Simulation summary

Task: estimate the HSE06 result for a neutral vacant strontium site (9-fold site) in Sr6AuN (No. 12) (32-atom cell, from the pure elements) (remark: doubtful: it includes the strain energy of another functional's geometry).
Answer: E_f 1.12 eV